Calculated properties

rev-vdW-DF2//r2SCAN+rVV10 run on clean Sc₂O₃(111) surface of the bixbyite phase, reaction Sc* + 3 CH3COOH(g) → Sc vacancy holding 3 H + Sc(CH3COO)3(g) at a top Sc atom (originally bonded to 5 O), surface unit cell of 1.67 nm² (remark: r2SCAN+rVV10 missed its lab check on which materials etch) finished: ΔE_overall per atom removed = -0.65 eV
PBEsol run on low-cristobalite SiO₂(101) (single-silanol coverage: 4.9 nm⁻²), band of the C-O stretch of O bonded to C and Hf (mixed with the rock of CH3 bonded to C; the higher in wavenumber of 2 such; one mode per cell) at the reacting site after the step O-HfCl3* + iPrOH → O-HfCl2(OiPr)* + HCl (earlier: HfCl4 binds at O-H and loses Cl as HCl), 1.6 nm² supercell (remark: not checked against measurements; another conformer than in r2SCAN+rVV10; the product may have lower forms) finished: absolute IR intensity A per cell (E-field perpendicular to the surface) = 68 km/mol
r2SCAN run on amorphous phase of In-Ga-Zn-O with 1:3:2 cation stoichiometry, O atom (bonded to 2 Ga and 1 Zn; to 2 Ga and 2 Zn without the defect; 1.65 Å from the defect) at an O vacancy (charge +2; the missing O was bonded to 2 Ga and 1 Zn; nearest metals Ga at 1.9 Å, Zn at 2.6 Å, Ga at 2.6 Å, Ga at 3.3 Å and Zn at 3.4 Å) (remark: not checked against measurements; a learned potential made the glass; without the cell's charged background, about 0.2 eV higher per unit of positive charge; with the core hole its sign may differ) finished: initial-state O 1s binding energy relative to the average for oxygen in the defect-free film = 0.58 eV, ΔEB(O 1s, initial state) with respect to the same site in the defect-free cell = -0.05 eV
r2SCAN run on cubic MgO (Fm3̄m), Re_Mg, total spin moment of 3 μB in the +2 charge state and 2 μB in the +1 charge state (remark: this method missed its lab check) finished: (+2/+1) CTL above the VBM = 2.92 eV, (+2/+1) CTL below the CBM = 2.77 eV
RPBE//rev-vdW-DF2 run on reaction Al(Me-amd)(CH3)* → Al(Me-amd)* + CH3* on Al/Cu-terminated θ-CuAl2(101), Me-amd: N,N'-dimethylacetamidinate finished: barrier height from the adsorbed reactant to the transition state = 0.41 eV
PW6B95-D3(BJ)//ωB97X-D3(BJ) run on protonolysis reaction Sn(NH₂)₂Cl₂(g) + NH₃(g) → Sn(NH₂)₃Cl(g) + HCl(g) finished: molar reaction enthalpy ΔrH at T = 298 K = 85.1 kJ/mol
RPBE on rescaled r2SCAN geometries run on tetragonal MoSi₂ (I4/mmm), freestanding (110) thin film (t = 2.27 nm), number of atomic layers: 10, T: 300 K, transport axis: [11̄1̄] (remark: not checked against measurements) finished: ballistic Landauer conductance per unit width at μ − EF = -0.2 eV = 5.91 G₀/nm, ballistic Landauer conductance per unit width at μ − EF = -0.1 eV = 5.61 G₀/nm, ballistic Landauer conductance per unit width at μ − EF = +0.1 eV = 8.28 G₀/nm, ballistic Landauer conductance per unit width at μ − EF = +0.2 eV = 7.72 G₀/nm
LAK on r2SCAN geometries run on diamond (Fd-3m) with 1.56% of the C atoms replaced by Sb (2.8×10²¹ cm⁻³), non-SOC calculation, ordered array of neutral impurities, host at its undoped r2SCAN lattice constants (remark: not checked against measurements) finished: change in energy with doping of the lowest level arising from valence band edge splitting = -1.742 eV, spectral weight of the lowest sublevel of the split valence band edge = 8 %, doping-induced shift of the second-lowest sublevel of the split valence band edge = 0.169 eV, share of the valence-band-edge spectral weight in the second-lowest split level = 88 %
LAK on r2SCAN geometries run on amorphous In-Ga-Zn oxide (In:Ga:Zn = 2:3:1), O atom (bonded to 1 In and 2 Ga; 3.02 Å from the defect) at interstitial H (charge +1; as a hydroxyl; nearest metals Zn at 2.5 Å, Ga at 2.6 Å, In at 2.6 Å, In at 2.7 Å and In at 2.7 Å) (remark: such values missed their lab check; a learned potential made the glass) finished: ¹⁷O quadrupolar coupling constant C_Q = 5.66 MHz
r2SCAN+rVV10 run on Si₄₄O₆₆ model of amorphous SiOₓ with x = 1.5, one Ar atom, most favorable site in one cell, center to nearest glass atom 3.1 Å before insertion, shortest contact after insertion 3.13 Å for Ar–O, no thermal motion (remark: the glass is a bond-switching model) finished: q_Bader(Ar) = 0.00 e, max. glass-atom displacement = 0.04 Å, distortion energy of the glass matrix = 0.00 eV
r2SCAN ΔSCF on r2SCAN+rVV10 geometries run on bare Ir(111) surface, surface Ir atom (bonded to 9 Ir, and to Cl of the adsorbate; level with the adsorbate-free surface's top heavy atom; one of 3 alike) beside the adsorbed product of the step TiCl4 → TiCl3* + Cl*, surface coverage 0.98 nm⁻² (remark: its lab check passed, but had no case like this; the product may have lower forms) finished: Ir 4f7/2 binding energy (referenced to the Fermi level, calibrated to one measured line) = 60.43 eV, Ir 4f7/2 core-level shift with respect to the substrate line = -0.38 eV, Ir 4f7/2 XPS shift due to initial-state effects, measured from the substrate's own peak = -0.37 eV, final-state term of ΔEB(Ir 4f7/2) relative to the substrate peak = -0.01 eV
r2SCAN run on K atom dissolved interstitially in amorphous Ti₄₂Si₈N₅₀, relaxed from the largest voids, site-averaged (remark: a learned potential made the glass) finished: Bader charge of K at its equilibrium site = 0.68 e, Bader volume of K at its equilibrium site = 14.2 Å^3, local moment on the K atom at its resting site = 0 Bohr magnetons, shortest interatomic distance from K after relaxation = 2.53 Å
HSE06 run on A-type La₂O₃, Bi_La, charge +1, spin 1/2, about C3v symmetry, nucleus: O with 1 Bi at 2.14 Å and 3 La at 2.48 to 2.61 Å, with the most spin, mean of 3 alike (remark: this charge is never the stable one) finished: isotropic ¹⁷O HFCC = -32.9 MHz, anisotropic ¹⁷O hyperfine coupling constant b (A∥ = a + 2b) = -31.9 MHz, CQ(¹⁷O) = -6.24 MHz, quadrupolar asymmetry parameter ηQ = 0.00, ∫(ρ↑ − ρ↓) dV over the atom's Voronoi cell = 0.194 electrons, Ns↑ − Ns↓ in the atom's PAW sphere = 0.005 electrons
RPBE//rev-vdW-DF2 run on reaction Ta(CH3)3Cl2(g) + (CH3)2NNH2(g) → TaN(s) + HCN(g) + H2(g) + 4 CH3(g) + 2 HCl(g) (remark: this method missed its lab check, putting depositions too far uphill) finished: reaction energy from total electronic energies = 6.55 eV, Gibbs reaction energy at 200 °C, all gases at 1 bar each = 1.71 eV, Gibbs reaction energy at 300 °C, all gases at 1 bar each = 0.90 eV, Gibbs reaction energy at 400 °C, all gases at 1 bar each = 0.08 eV
transition-state theory with Eckart tunneling on ωB97M-V//ωB97X-D3(BJ) run on gas-phase silylation reaction InF₃ + SiHCl₃ → In(SiCl₃)F₂ + HF (remark: not checked against measurements) finished: log10 of the per-collision reaction probability at 100 °C in the high-pressure limit = -16.9, log10 of the per-collision reaction probability at 200 °C in the high-pressure limit = -14.4, log10 of the per-collision reaction probability at 300 °C in the high-pressure limit = -12.7, log10 of the per-collision reaction probability at 400 °C in the high-pressure limit = -11.6
HSE06 run on N on O's site in amorphous In-Ga oxide (In:Ga = 1:5), mean over 4 sites with 1 In + 3 Ga around the defect's anion, Fermi level at the conduction band minimum, against ½N2 and ½O2 (remark: a learned potential made the glass; not checked against measurements, and a related check on crystals missed) finished: energy required to form the defect in charge state -1 = 3.28 eV
r2SCAN run on wurtzite ZnO (P63mc), Ga on Zn's site next to a vacancy of O, net spin 0 μB at charge +3 and 1 μB at charge +2, in a metastable form at charge +3 (remark: one charge is never the lowest (negative U); the pair isn't bound at some charges; such values missed their lab check) finished: relaxation energy in charge state +3, from the equilibrium geometry of charge state +2 = 1.04 eV, Huang–Rhys factor on the q = +3 potential energy surface, starting from the q = +2 structure = 61, effective harmonic phonon energy of the q = +3 potential energy curve in the +3/+2 configuration coordinate diagram = 14 meV, effective harmonic phonon energy of the q = +2 potential energy curve in the +3/+2 configuration coordinate diagram = 18 meV
TASK on r2SCAN geometries run on rutile GeO₂ (P42/mnm) doped with F on 3.12% of the O sites (2.2×10²¹ cm⁻³), non-SOC calculation, ordered array of neutral impurities, host at its undoped r2SCAN lattice constants (remark: not checked against measurements) finished: rms electron–impurity matrix element times supercell volume at momentum transfer 0.90 Å⁻¹, 1.89 eV from the band edge = 32 eV Å³
LAK on r2SCAN geometries run on amorphous In-Zn oxide (In:Zn = 2:1), O atom (bonded to 3 In and 1 Zn at 1.94 to 2.50 Å), defect-free, quenched sample 7 (remark: such values missed their lab check; a learned potential made the glass) finished: ¹⁷O quadrupolar coupling constant C_Q = -2.20 MHz
r2SCAN run on cubic Y₂O₃, nearest-neighbor Hf_Y–Ca_Y pair, 0 charge state, on two yttrium sites, one coordinated by 6 O at 2.25 to 2.33 Å and the other by 6 O at 2.28 Å (remark: such values missed their lab check) finished: initial-state O 1s BE shift vs. pristine bulk (one atom, 3.2 Å from defect center) = 0.32 eV, initial-state O 1s BE shift vs. pristine bulk (one atom, 3.7 Å from defect center) = 0.31 eV, O 1s binding-energy shift from the defect-free crystal in the initial-state approximation (average of 2 atoms 3.9 Å from the defect center) = -0.34 eV
LAK on r2SCAN geometries run on amorphous phase of In-Ga-Zn-O with 10:1:1 cation stoichiometry, 6 Zn atoms, melt-quench model no. 7, without defects (remark: such values missed their lab check; a learned potential made the glass) finished: ⁶⁷Zn C_Q magnitude averaged over all sites = 27.9 MHz
LAK on r2SCAN geometries run on amorphous In-Zn oxide (In:Zn = 1:3), O atom (bonded to 1 In and 3 Zn; 2.74 Å from the defect) at an O vacancy holding one H (charge -1; as H on metal; the missing O was bonded to 1 In and 3 Zn; nearest metals In at 1.7 Å, Zn at 1.9 Å, Zn at 2.0 Å, Zn at 2.2 Å and Zn at 3.1 Å) (remark: such values missed their lab check; a learned potential made the glass; it may ionize in a larger cell; metals trap two of the electrons, and in HSE06 such forms are almost never as stable as charge +1) finished: ¹⁷O quadrupolar coupling constant C_Q = -3.81 MHz
LAK on r2SCAN geometries run on a-InZnO (In:Zn = 5:1), O atom (bonded to 4 In; 2.85 Å from the defect) at interstitial H (charge +1; as a hydroxyl; nearest metals In at 2.6 Å, In at 2.6 Å, In at 2.6 Å, In at 2.8 Å and Zn at 2.8 Å) (remark: such values missed their lab check; a learned potential made the glass; includes a lasting rearrangement of the glass) finished: ¹⁷O quadrupolar coupling constant C_Q = -2.39 MHz
HSE06 run on substitutional Sn on an Ga site with added H near the amorphous HfO₂/amorphous InGa₃Zn₂O₈ interface, 1.2 Å from interface 1 on the amorphous InGa₃Zn₂O₈ side (remark: one site in one model; one charge is only metastable; the glass itself may hold the carrier; includes a wider rearrangement of the stack; its depth differs with its charge; this method missed its lab check) finished: (+2/0) charge transition level above the VBM of amorphous InGa₃Zn₂O₈ = 3.64 eV
r2SCAN run on amorphous In-Ga oxide (In:Ga = 3:1), O atom (neighbours In at 2.10 Å (which has 5 O), In at 2.13 Å (4 O), In at 2.19 Å (6 O), In at 2.27 Å (7 O); 2.68 Å from the defect) at an O vacancy holding one H (charge +1; as H on metal; the missing O was bonded to 4 In; nearest metals In at 1.9 Å, In at 2.3 Å, In at 2.6 Å, In at 2.8 Å and In at 3.3 Å) (remark: such values missed their lab check; a learned potential made the glass) finished: ¹⁷O quadrupolar coupling constant C_Q = 0.93 MHz, ηQ = 0.67
BEEF-vdW on rev-vdW-DF2 geometries run on Ge(111) surface whose outermost atoms are each bonded to one terminal H, ordered monolayer of the alkyne C10H18 (Ge-H* + R-C≡CH → Ge-CH=CHR*, R = octyl), packing density 4.81 molecules/nm², 2 per supercell (remark: not checked against measurements) finished: monolayer formation energy per molecule from the uncoated substrate and the vapor (negative values favorable) = -2.26 eV
RPBE run on Zn-doped Σ3 (112)[11̄0] symmetric tilt grain boundary of fcc Rh, 1 solute atom per 0.71 nm² (remark: only its sign in r2SCAN was checked against measurements) finished: change in ideal work of separation per segregant atom, Rice-Wang thermodynamic model, segregant remaining at its as-fractured site (negative if embrittling) = -0.44 eV
RPBE on r2SCAN geometries run on hexagonal HfB₂ (P6/mmm), vacancy-assisted scandium migration, substitutional on the Hf site, paired with V_Hf (remark: not checked against measurements; activation energies built on it missed their lab check) finished: migration energy in the (001) plane = 6.20 eV, upper bound on the 3D migration barrier = 8.55 eV, E_saddle,max (solute hops) − E_min (solute–vacancy pair) = 5.03 eV
RPBE//r2SCAN+rVV10 run on β-Si3N4(0001) with 6.0 NH2 and 6.0 NH per nm², reaction N-H* + MnCp2 → N-Mn(C5H5)* + CpH (first ligand exchange), 1.50 nm² cell (remark: r2SCAN+rVV10 missed its lab check on barriers) finished: Ea from the adsorbed state = 1.23 eV, relative energy of the transition state (zero = separated reactants) = 1.75 eV, activation energy of the reverse reaction starting from the adsorbed products = 0.45 eV, overall kinetic barrier for reaction and desorption (largest cumulative climb between any state and a later one) = 1.75 eV
spin-polarized r2SCAN+rVV10 on geometries relaxed without spin run on TiN/o-Hf₀.₅Zr₀.₅O₂/TiN stack in short circuit ((001)-oriented Pca2_1 film, N-terminated (111) electrodes), 8 cation planes thick, ordered alloy, rock-salt TiN strained to fit the film, abrupt single-domain model, polarization counted from cubic fluorite, with 1 O added for each outermost cation at its top interface, at the top electrode (remark: the same calculation in r2SCAN+rVV10 missed its lab check; an electrode reconstructed; sensitive to spin; includes any change in the interface's bonding) finished: Φn(P away from electrode) − Φn(P toward electrode) = 1.43 eV
r2SCAN run on interstitial H in non-crystalline SnO₂, S3 (156-atom structural model) (remark: a learned potential made the glass; not checked against measurements; the RPA puts such levels lower in energy) finished: depth of the (+1/-1) level below the conduction band edge with each charge state at its most stable site and only the hydride counted at -1 = -1.38 eV, (+1/-1) charge transition level below the conduction band minimum, between the most stable site of each charge state = -0.90 eV
optB88-vdW//rev-vdW-DF2 run on Co(CH₂CHCH₂)(CO)₃* → Co(CH₂CHCH₂)(CO)₂* + CO* on Cl-precovered, Si-terminated CoSi₂(111) (8.1 Cl/nm²), 1.49 nm² surface supercell (remark: the same calculation in rev-vdW-DF2 missed its lab check on clean surfaces' barriers; the surface itself rearranges; the layer rearranges into a higher form than its reference, and a lower one may exist; the barrier may be far too high, as the top wasn't joined to the reactant; no saddle, as the path falls straight to the products) finished: maximum energy along the proposed reaction path, relative to the adsorbed reactant = 0.39 eV